DFT results

According to r²SCAN, Ca2N2F (C2/c) (+2% biaxial strain in the (001) plane) has a longest N–neighbour distance in the first coordination sphere of 1.330 Å and a lattice strain perpendicular to the (001) planes of -1.179 %.